| compound | symmetry | system | theory | remark | net magnetic moment μ [μ_B/atom] |
|---|---|---|---|---|---|
| LaFeSnN | P4/nmm | - | SOGGA | - | 0.53 |
| Ir2BiO6 | P-31m | - | HSE | not the ground state | 0.32 |
| AgTl2VCl6 | - | (10-10)-cut slab, about 12 Å thick (on the ordered crystal's own axes) | GGA-PBEsol | - | 0.20 |
| Ir3Rh | - | (111)-cut slab, about 9 Å thick, with Fe for the outermost Rh | HSE | doubtful | 0.55 |
| Sc3MnNi2 | P4/mmm | - | HSE | - | 0.81 |
| BaTiNiAs2 | I-4m2 | (100) surface, 10.0 Å film | r²SCAN | - | 0.13 |
| Co2Ag3Cu | P3m1 | (11-20) surface, 8.1 Å film | HSE12s | doubtful: the cells may be in different spin or electronic states, so their differences needn't come from the stated change | 0.74 |
| ScHfRhCo | F-43m | (110) surface, 11.2 Å film | HSE | - | 0.17 |
| FeGa4Al | I4/mcm | - | r²SCAN | - | 0.26 |
| Co2Al3 | R-3m | (10-11) surface, 4.7 Å film | r²SCAN | - | 0.54 |
| Ca2FeN2 | C2/m | (001) surface, 11.2 Å film | r²SCAN | not the ground state | 0.40 |
| VPd5Cu4 | P4/mmm | - | EV93 | - | 0.17 |
| MnGaSn | I4/mmm | (001) surface, 12.2 Å film | r²SCAN | - | 1.21 |
| CuSnF6 | P-1 | - | r²SCAN | - | 0.12 |
| FeCo3Ni3 | P63/m | - | GGA-PBEsol | - | 1.34 |
| Cu4MnTe4 | I-42m | - | PBEsol+SOC | - | 0.35 |
| MnPd3Al4 | P4/mmm | (110) surface, 4.2 Å film | r2SCAN+SOC | - | 0.47 |
| VO2 | P-1 | (010) surface, 10.0 Å film | HSE | - | 0.33 |
| Fe2Pd3Ni | C2/m | (100) surface, 3.9 Å film | GGA-PBEsol | - | 1.41 |
| KFeMo2O8 | P-3m1 | (10-10) surface, 4.9 Å film | GGA-PBEsol | - | 0.25 |
| Mn2Fe4GeGa | Amm2 | - | MS-PBEl | - | 1.22 |
| ScHfCo2 | P4/mmm | - | r²SCAN | - | 0.29 |
| TiMnSb | Pnma | (010) surface, 3.8 Å film | DFT-LDA | doubtful | 0.67 |
| Co5Ag3 | Cmmm | - | DFT-LDA | - | 1.02 |
| FeCo2Ni2 | R-3m | - | GGA-PBEsol | - | 1.39 |
| Pd3Ni | P63/mmc | - | GGA-PBEsol | - | 0.48 |
| Sc6MnZnN2 | R32 | - | HSE | - | 0.47 |
| GdVO3 | Pnma | (100) surface, 11.2 Å film | r²SCAN | not the ground state | 1.80 |
| CsMnInCl6 | P312 | (11-20) surface, 13.1 Å film | HSE | - | 0.56 |
| rhombohedral HoOF | - | (0001) surface, 6.3 Å film | TASK | - | 1.33 |
| MnNi3 | I4/mmm | (100) surface, 3.5 Å film | GGA-PBEsol | not the ground state; doubtful | 1.50 |
| RhCo2Pt | I-4m2 | - | r2SCAN-L | - | 1.25 |